Ga₆Te₂Se₃S, 2D slab / LDA (remark: doubtful: it includes the strain energy of another functional's geometry) / mixing enthalpy ΔH_mix with respect to Ga₃TeSe₂ and Ga₃TeS₂ in the same 2D structure: 0.994 meV per atom